With r²SCAN+rVV10, we obtain for Ge(100)-(2×1) with one Cl on each dimer atom and adsorbed MoO2Cl2 (coverage 0.78 per nm², intact) a minimum nonbonded Mo(ads)···Cl(surf) distance of 3.43 Å, a largest change in Mo–O bond distance upon adsorption of 0.021 Å and a largest change in Mo–Cl bond distance upon adsorption of -0.008 Å.